Calculated properties

Task: estimate the LDA result for MgPbS2 (R-3m).
Answer: formation energy -1.05 eV per atom

Task: estimate the LDA result for BiCaFeHfO6 (R3) (remark: not the ground state; doubtful: it includes the strain energy of another functional's geometry).
Answer: formation energy -2.47 eV per atom

Task: estimate the r2SCAN result for AgAs (P-3m1).
Answer: formation energy 0.17 eV per atom

Task: estimate the r2SCAN result for NaIrS2 (R3m).
Answer: formation energy -0.85 eV per atom

Task: estimate the r2SCAN+rVV10 result for O4VY (I41/amd) (remark: doubtful: it includes the strain energy of another functional's geometry).
Answer: formation energy -3.35 eV per atom

Task: estimate the PBEsol+D3 result for AsBaH (P21/m).
Answer: formation energy -0.87 eV per atom

Task: estimate the PBEsol result for Zr3TaN4 (Pmm2).
Answer: formation energy -1.72 eV per atom

Task: estimate the LDA result for PbZrO3 (R-3) (remark: doubtful: it includes the strain energy of another functional's geometry).
Answer: formation energy -2.78 eV per atom

Q: What does MS2 give for B4NbV (Pmma) (SL with (m, n) = (2, 2))?
A: The formation energy is -0.68 eV per atom.

Task: estimate the SevenNet-0 (machine-learned potential) result for C3HfNbTa (Imm2).
Answer: formation energy -0.76 eV per atom

Q: What does WC give for F4NbRb2 (Fmmm) (remark: doubtful: it includes the strain energy of another functional's geometry)?
A: The formation energy is -2.50 eV per atom.

Task: estimate the optB86b-vdW result for As2Ga5N2Sb (R3m) (remark: doubtful: it includes the strain energy of another functional's geometry).
Answer: formation energy -0.02 eV per atom